DFT results

At the r2SCAN+rVV10 level, P42/nmc-phase HfO₂ with 6.25% Al cation substitution, charge-compensated by vacancies on 1.56% of O sites, plus uncompensated vacancies on another 1.56% of O sites (fully relaxed Hf₃₀Al₂O₆₂ supercell, one special quasi-random structure) (remark: this method missed its lab check; the tetragonal cell is distorted, and is tetragonal only on average) shows a total energy relative to the ferroelectric orthorhombic phase (Pca21) of 31.2 meV per formula unit.
At the HSE06 on r2SCAN+rVV10 geometries level, dual cation-doped m-HfO₂ (P21/c) with Al on 3.12% and Sc on 3.12% of cation sites and charge-compensating vacancies on 1.56% of O sites (fully relaxed Hf₃₀AlScO₆₃ supercell, one special quasi-random structure) (remark: not checked against measurements) shows a total energy relative to the ferroelectric orthorhombic phase (Pca21) of -69.4 meV per formula unit.
According to r2SCAN+rVV10, HfO₂ in the orthorhombic Pbcn structure with 12.5% La and 12.5% Ta substitution on the cation sublattice (fully relaxed Hf₂₄La₄Ta₄O₆₄ supercell, one special quasi-random structure) (remark: not checked against measurements; the polar phase is strongly distorted) has a total energy relative to the ferroelectric orthorhombic phase (Pca21) of 2.7 meV per formula unit.
At the DFT-LDA level, dual cation-doped m-HfO₂ (P21/c) with Al on 12.5% and Ce on 6.25% of cation sites and charge-compensating vacancies on 3.12% of O sites (fully relaxed Hf₂₆Al₄Ce₂O₆₂ supercell, one special quasi-random structure) (remark: not checked against measurements) shows a total energy relative to the ferroelectric orthorhombic phase (Pca21) of -42.8 meV per formula unit.
According to DFT-LDA, tetragonal (P42/nmc) Hf₀.₅Zr₀.₅O₂ co-doped with Y on 3.12% and Sc on 3.12% of the cation sites, with compensating vacancies on 1.56% of the O sites (fully relaxed Hf₁₅Zr₁₅YScO₆₃ supercell, one special quasi-random structure) (remark: the same calculation in r2SCAN+rVV10 missed its lab check) has a total energy relative to the ferroelectric orthorhombic phase (Pca21) of 9.0 meV per formula unit.
According to DFT-LDA, magnesium-doped ZrO₂, antipolar orthorhombic phase (Pbca), 3.12% of cation sites doped, 1.56% of oxygen sites vacant as compensation (fully relaxed Zr₃₁MgO₆₃ supercell, one special quasi-random structure) (remark: not checked against measurements) has a total energy relative to the ferroelectric orthorhombic phase (Pca21) of -9.9 meV per formula unit.
At the r²SCAN level, magnesium-doped Hf₀.₅Zr₀.₅O₂, monoclinic P21/c polymorph, 3.12% cation-site substitution, 1.56% of O sites vacant as compensation (fully relaxed Zr₁₆Hf₁₅MgO₆₃ supercell, one special quasi-random structure) (remark: not checked against measurements) shows a total energy relative to the ferroelectric orthorhombic phase (Pca21) of -54.2 meV per formula unit.
At the GGA-PBEsol level, O-deficient Ca-doped monoclinic Hf₀.₅Zr₀.₅O₂ (P21/c), 3.12% of cations replaced by Ca, 1.56% of O sites vacant to balance the dopant and 1.56% more vacant and uncompensated (fully relaxed Zr₁₆Hf₁₅CaO₆₂ supercell, one special quasi-random structure) (remark: not checked against measurements) shows a total energy relative to the ferroelectric orthorhombic phase (Pca21) of -41.8 meV per formula unit.
According to r2SCAN+rVV10, carbon-doped Hf₀.₅Zr₀.₅O₂, antipolar orthorhombic phase (Pbca), dopant concentration 12.5% of cation sites (fully relaxed Hf₁₄Zr₁₄C₄O₆₄ supercell, one special quasi-random structure) (remark: not checked against measurements) has a total energy relative to the ferroelectric orthorhombic phase (Pca21) of -16.0 meV per formula unit.
At the HSE06 on r2SCAN+rVV10 geometries level, non-polar orthorhombic (Pbcn) HfO2 with Y on 6.25% of the cation sites and F on 3.12% of the anion sites (stress-free, one quasi-random Hf30Y2O62F2 cell) (remark: not checked against measurements) shows a total energy relative to the ferroelectric orthorhombic phase (Pca21) of 11.2 meV per formula unit.
At the GGA-PBEsol level, non-polar orthorhombic HfO₂ (space group Pbcn) doped with 6.25 cat.% Pb and charge-balanced by oxygen vacancies on 3.12% of oxygen sites (fully relaxed Hf₃₀Pb₂O₆₂ supercell, one special quasi-random structure) (remark: not checked against measurements) shows a total energy relative to the ferroelectric orthorhombic phase (Pca21) of 71.6 meV per formula unit.
At the HSE06 on r2SCAN+rVV10 geometries level, monoclinic (P21/c) ZrO2 with Y on 6.25% of the cation sites and Ta on 6.25% of the cation sites (stress-free, one quasi-random Zr28Y2Ta2O64 cell) (remark: not checked against measurements) shows a total energy relative to the ferroelectric orthorhombic phase (Pca21) of -55.5 meV per formula unit.
At the r²SCAN level, HfO₂ in the tetragonal P42/nmc structure with La replacing 12.5% of the cations and F replacing 6.25% of the anions (fully relaxed Hf₂₈La₄O₆₀F₄ supercell, one special quasi-random structure) (remark: the same calculation in r2SCAN+rVV10 missed its lab check; the tetragonal cell is distorted, and is tetragonal only on average) shows a total energy relative to the ferroelectric orthorhombic phase (Pca21) of 17.2 meV per formula unit.
At the DFT-LDA level, cobalt-doped ZrO₂, monoclinic P21/c polymorph, 6.25% cation-site substitution, 3.12% of O sites vacant as compensation (fully relaxed Zr₃₀Co₂O₆₂ supercell, one special quasi-random structure) (remark: not checked against measurements) shows a total energy relative to the ferroelectric orthorhombic phase (Pca21) of -44.9 meV per formula unit.
At the DFT-LDA level, antipolar orthorhombic (Pbca) HfO2 with Sn on 3.12% of the cation sites (stress-free, one quasi-random Hf31SnO64 cell) (remark: not checked against measurements) shows a total energy relative to the ferroelectric orthorhombic phase (Pca21) of -18.2 meV per formula unit.
At the GGA-PBEsol level, lutetium-doped tetragonal HfO₂ (space group P42/nmc) with Lu on 18.8% of its cation sites and compensating vacancies on 4.69% of its O sites (fully relaxed Hf₂₆Lu₆O₆₁ supercell, one special quasi-random structure) (remark: the same calculation in r2SCAN+rVV10 missed its lab check; the polar phase is strongly distorted; a more distorted form of the stress-free polar phase is lower; the tetragonal cell is distorted, and is tetragonal only on average; nearer to cubic than to tetragonal) shows a total energy relative to the ferroelectric orthorhombic phase (Pca21) of -31.9 meV per formula unit.